First-principles data

With RPBE, we obtain for the Rh2Si-terminated MnP-type RhSi(101) / 7 atomic planes of N-terminated rock-salt TiN(111) / Rh2Si-terminated MnP-type RhSi(101) junction (listed from the bottom up, matched at 4:14:4 surface cells, strained by up to 3.8%, each crystal's close-packed rows turned from the last one's by 8° then 8°, the two leads aligned) (remark: the same calculation in r2SCAN missed its lab check; an idealized interface; a lower structure may exist) a W_ad at the lower RhSi/TiN interface of 1.27 J/m^2.